We ran PBE0-D3(BJ)//ωB97X-D3(BJ) on gaseous SnH3Ph (name: trihydrido(phenyl)tin) (remark: not checked against measurements; the ion is at best metastable) and found that its adiabatic electron affinity (EA_a) is -0.22 eV and its VDE of the anion is 1.26 eV.

When gaseous HfCl3(PMe3) (name: trichloro(trimethylphosphine)hafnium) is calculated with ωB97M-V//ωB97X-D3(BJ) (remark: not checked against measurements; a ground state's spin is unsure), the adiabatic electron affinity (EA_a) is 0.68 eV.

We ran B2GP-PLYP-D3(BJ)//ωB97X-D3(BJ) on gaseous AlF3(OMe2) (name: (dimethyl ether)trifluoroaluminium) (remark: not checked against measurements; the ion is at best metastable; a dipole-bound anion wouldn't show in this basis) and found that its adiabatic electron affinity EA_ad (anion fragments into a weakly bound complex) is -0.39 eV.

When gaseous Ni(CO)(py) (name: carbonyl(pyridine)nickel) is calculated with ωB97M-V//ωB97X-D3(BJ) (remark: not checked against measurements), the adiabatic electron affinity (EA_a) is 0.56 eV.

When gaseous C5F12 (name: perfluoropentane) is calculated with r²SCAN-D4//ωB97X-D3(BJ) (remark: not checked against measurements), the adiabatic electron affinity (anion optimises to a greatly stretched structure) is 0.41 eV and the E(neutral) − E(anion) at the optimised anion geometry (strongly stretched) is 3.12 eV.

We ran PBE0-D3(BJ)//ωB97X-D3(BJ) on gaseous GaMe3(OH2) (name: aquatrimethylgallium) (remark: not checked against measurements; the ion is at best metastable; a dipole-bound anion wouldn't show in this basis) and found that its adiabatic electron affinity EA_ad (anion fragments into a weakly bound complex) is -0.07 eV.

When gaseous HfPh(OMe)2 (name: dimethoxo(phenyl)hafnium) is calculated with ωB97M-V//ωB97X-D3(BJ) (remark: not checked against measurements), the adiabatic electron affinity (EA_a) is 0.44 eV.

We ran CCSD(T)//ωB97X-D3(BJ) on gaseous CF3SO3H (name: trifluoromethanesulfonic acid) (remark: not checked against measurements) and found that its adiabatic electron affinity EA_ad (anion fragments into a weakly bound complex) is 1.79 eV and its VDE (fragmented anion, loosely held together) is 5.19 eV.